DFT (r2SCAN) run on Sc3Rh2Ag (P4/mmm) (remark: doubtful: the k-mesh, or the interpolation on it, may be too coarse) finished: DOS near EF (about ±0.2 eV) = 0.463 states/eV per atom
r2SCAN+SOC run on Ca8PtIn2 (C2/m), (001) surface, 13.5 Å film finished: DOS near EF (about ±0.2 eV) = 0.926 states/eV per atom
hybrid DFT (HSE06) run on Sc5RhAu4 (P4/mmm) finished: DOS near EF (about ±0.2 eV) = 0.498 states/eV per atom
DFT (r2SCAN) run on SrPd2Si2, (100)-cut slab, ~8 Å thick finished: DOS near EF (about ±0.2 eV) = 0.578 states/eV per atom
DFT (PBEsol) run on Ni7In3 (C2/m) finished: DOS near EF (about ±0.2 eV) = 0.759 states/eV per atom, VRH shear modulus G = 62.95 GPa, VRH Young's modulus = 167.9 GPa, Poisson's ratio (Voigt–Reuss–Hill average) = 0.334, polycrystalline P-wave velocity = 5.107 km/s, transverse wave speed cT in a polycrystalline solid = 2.551 km/s
vdW-DF2 run on Co5CuAl6 (Cmmm), (010) slab, 6.1 Å thick layer (remark: doubtful) finished: DOS near EF (about ±0.2 eV) = 0.530 states/eV per atom
hybrid DFT (HSE06) run on Ni2AuSn4 (R-3m), (11-20) slab, 8.4 Å thick layer finished: DOS near EF (about ±0.2 eV) = 0.494 states/eV per atom
DFT (r2SCAN) run on TaW4Mo (P21/m), (010) slab, 8.9 Å thick layer finished: DOS near EF (about ±0.2 eV) = 0.657 states/eV per atom
DFT (r2SCAN) run on Rh2Sn (Pnma), (001) slab, 8.0 Å thick layer finished: DOS near EF (about ±0.2 eV) = 0.975 states/eV per atom
DFT (PBEsol) run on Ti5Ta (P-62m), (10-10) slab, 13.0 Å thick layer finished: DOS near EF (about ±0.2 eV) = 1.567 states/eV per atom
DFT (PBEsol) run on Ti3CuGa3 (C2/m), (001) slab, 13.4 Å thick layer finished: DOS near EF (about ±0.2 eV) = 0.765 states/eV per atom
DFT (PBEsol) run on CrRu2 (Pnma), (100) surface, 7.7 Å film finished: DOS near EF (about ±0.2 eV) = 1.167 states/eV per atom